Calculations on an a-Hf0.8In0.2O1.9/GaN gate stack with r2SCAN meta-GGA (remark: a learned potential made the glass) yield an insulator density of 8.591 g/cm³ and an insulator's optical permittivity of 4.115. Calculations on an a-Ba2In2O5/4H-SiC gate stack with r2SCAN meta-GGA (remark: a learned potential made the glass) yield an insulator density of 5.607 g/cm³ and an insulator's optical permittivity of 3.683. Calculations on an a-Lu0.9Ti0.1O1.55/GaN gate stack with r2SCAN meta-GGA (remark: a learned potential made the glass) yield an insulator density of 8.703 g/cm³ and an insulator's optical permittivity of 3.783. Calculations on an a-Si0.9Ta0.1O1.49N0.37/GaN gate stack with r2SCAN meta-GGA (remark: a learned potential made the glass) yield an insulator density of 2.939 g/cm³ and an insulator's optical permittivity of 2.572. Calculations on an a-Zr0.9Dy0.1O1.95/GaN gate stack with r2SCAN meta-GGA (remark: a learned potential made the glass) yield an insulator density of 5.564 g/cm³ and an insulator's optical permittivity of 4.423. With r2SCAN meta-GGA, we obtain for an a-AlGaO3/GaN gate stack (remark: a learned potential made the glass) an insulator density of 3.887 g/cm³ and an insulator's optical permittivity of 2.937. Calculations on an a-Si0.9Nb0.1O2.05/4H-SiC gate stack with r2SCAN meta-GGA (remark: a learned potential made the glass) yield an insulator density of 2.377 g/cm³ and an insulator's optical permittivity of 2.250. Calculations on amorphous Dy0.8Mg0.2O1.4 on InP with r2SCAN meta-GGA (remark: a learned potential made the glass; this method failed its lab check) yield an insulator density of 7.581 g/cm³ and an insulator's optical permittivity of 3.740. Calculations on an a-Ti0.6P0.4O2.2/4H-SiC gate stack with r2SCAN meta-GGA (remark: a learned potential made the glass) yield an insulator density of 2.464 g/cm³ and an insulator's optical permittivity of 3.133. With r2SCAN meta-GGA, we obtain for an a-Ho2Mg2O5/monolayer MoSe2 gate stack (remark: a learned potential made the glass; this method failed its lab check) an insulator density of 6.419 g/cm³ and an insulator's optical permittivity of 3.458. Calculations on an a-Mg0.9Ge0.1O1.1/InGaAs2 gate stack with r2SCAN meta-GGA (remark: a learned potential made the glass; this method failed its lab check) yield an insulator density of 3.150 g/cm³ and an insulator's optical permittivity of 2.889. With r2SCAN meta-GGA, we obtain for amorphous P2O5 on InGaSb2 (remark: a learned potential made the glass; this method failed its lab check) an insulator density of 1.923 g/cm³ and an insulator's optical permittivity of 1.993.